## bixbyite In2O3, substitutional molybdenum on the indium site adjacent to an oxygen self-interstitial, charge +3, on the In site with 6 O at 2.13 to 2.23 Å, atom: Mo with 7 O at 1.84 to 2.10 Å, part of the defect
DFT-r2SCAN results
ground-state Bader charge of Mo: 2.76 e

## Mo_i in amorphous La2Si2O7, charge state 0, averaged over the lowest-energy site in each cell
DFT-r2SCAN results
remark: a learned potential made the glass
Bader partial charge of molybdenum: 0.72 e
spin moment of the whole cell (N↑ − N↓): 4 Bohr magnetons

## bare Mo(110), surface Mo atom (bonded to 10 Mo, and to N of the adsorbate; 0.2 Å above the adsorbate-free surface's top heavy atom; one of 3 alike) beside intact adsorbed Hf(NEtMe)4, coverage 0.65 per nm²
r2SCAN on r2SCAN+rVV10 geometries results
ground-state Bader charge of Mo: 0.11 e
Bader charge on Mo in the core-hole state, including the charge of the hole: -0.34 e
CLS_max − CLS_min for Mo 3d5/2 over like atoms (initial state): 0.07 eV